Calculated properties

| compound | symmetry | system | functional | volume [Å3/atom] |
|---|---|---|---|---|
| NbVSe₅ | Pmn2₁ | - | PBE | 29.5 |
| Cd₄SeTe₃ | Pmm2 | (100) biaxial strain, ε = -4.5% | PET-OMat-S+D3(BJ) (machine-learned potential) | 31.7 |